Simulation summary

Q: What does r²SCAN give for Sn₂Si₄C₅Ge (space group No. 6)?
A: The unit-cell parameter a is 4.599 angstrom, the lattice constant b is 3.183 angstrom and the c-axis lattice parameter is 10.85 angstrom.